compound; symmetry; theory; volume per atom [Å³/atom]
IrV3Zr2; #166; HSEsol; 16.0
Ga3Cu2NiZrSc2; #38; DFT-HSE06; 16.0
AlAuCaGe; #160; DFT-PBEsol; 21.1
TiNi6Si4; #187; DFT-r2SCAN; 11.7
BeRbCl3; #36; DFT-r2SCAN; 26.8
Sr3InAlSi2; Imm2; PET-OMAD-S (machine-learned potential); 28.0
YPS; #129; PET-OMat-S (machine-learned potential); 19.4
Nb3CN2; #189; DFT-r2SCAN; 11.0
FeMnTi2; #225; DFT-PBEsol; 12.5
NbTe2Se; #6; r2SCAN+D3(BJ); 25.6
Cd2Nb3; #69; PET-MAD-S 1.6 (machine-learned potential); 19.3
AgSrO2; #123; vdW-DF; 16.0